DFT results

HSE06 hybrid DFT gives a neutral F vacancy (site 3 of 3) in K2H2FeOF5 in C2/c (44-atom cell) a calculated largest energy gap near the Fermi level of 1.894 eV, a calculated occupied-unoccupied gap of 0.081 eV, a total magnetization of the cell of 19 μ_B and a largest local spin magnetic moment μ_spin of 4.245 μ_B.
DFT (PBEsol) gives Lu substituting for La in LaY2AlO6 in Pmn21 (1 in 4) a calculated largest energy gap near the Fermi level of 3.489 eV and a calculated occupied-unoccupied gap of 3.489 eV.
r2SCANh predicts that a neutral vacant tellurium site (VTe) (3-fold site) in ordered Sb2S0.5Se1.5Te in Cm, No. 8 (simulation box of 30 atoms) (remark: doubtful: the cells may differ in a second way, such as a distortion that only some of them made, so their differences needn't come from the stated change) has a calculated largest energy gap near the Fermi level of 0.940 eV and a calculated occupied-unoccupied gap of 0.940 eV.
r2SCAN meta-GGA gives tellurium on the astatine site (TeAt) in Fr2LiYAt6 in I4/mmm, No. 139 (1 out of 18) a calculated largest energy gap near the Fermi level of 2.210 eV and a calculated occupied-unoccupied gap of 0.000 eV.